Simulation summary

When brittle cleavage parallel to the (11-20) crystallographic plane of hexagonal Co [P6₃/mmc, #194] (interlayer spacing 1.23 Å at the cleavage plane) is calculated with r²SCAN+rVV10 on rescaled PBEsol geometries (remark: not checked against measurements), the ideal work of separation to form two surfaces relaxed with (1×1) periodicity is 5.62 J/m2, the ideal work of separation W_sep to create two unrelaxed surfaces is 5.83 J/m2 and the ideal cleavage strength (rigid separation, estimated at the opening where the PBEsol stress peaks) is 31.7 GPa.

We ran r²SCAN on the As_Al defect in sapphire (Al₂O₃) (spin state with total moment 1 μB for defect charge -1 and 0 μB for defect charge -2) (remark: such barriers missed their lab check, and real ones can be far lower) and found that its height of the crossing point above the initial-state minimum in the configuration coordinate diagram, electron capture at q = -1 is 0.00 eV and its electron capture barrier from Marcus theory (initial charge state -1) is 0.00 eV.